DFT results

r²SCAN+rVV10 predicts that P-3m1 TiTe2(0001) on R3m ZrCl2(0001) has a minimum interfacial distance of 3.58 Å and an interface dipole of 0.971 eV.
r²SCAN+rVV10 gives fcc Cu(110) on trigonal SiO2(01-11) a minimum interfacial distance of 2.00 Å.
r²SCAN+rVV10 gives WC-type MoP(10-10) on orthorhombic AlGaN2(010) [wurtzite (10-10)] a minimum interfacial distance of 1.80 Å and an interface dipole of 1.82 eV.
r²SCAN+rVV10 predicts that Fm-3m LaTe(100) on Fm-3m NaF(100) has a minimum interfacial distance of 2.67 Å and an interface dipole of 1.98 eV.
r²SCAN+rVV10 predicts that Pnma Co2Si(001) on Pnma MoO3(100) has a minimum interfacial distance of 1.69 Å and an interface dipole of -1.79 eV.
r²SCAN+rVV10 gives Im-3m Na(110) on Fd-3m Ge(100), fit 3 a minimum interfacial distance of 2.99 Å and an interface dipole of -1.68 eV.
r²SCAN+rVV10 gives hexagonal Ti(0001) on fluorite ThO2(111) a minimum interfacial distance of 2.08 Å and an interface dipole of 2.22 eV.
r²SCAN+rVV10 predicts that P63/mmc Tc(10-10) on P63mc BeO(10-10) has a minimum interfacial distance of 2.13 Å and an interface dipole of 0.894 eV.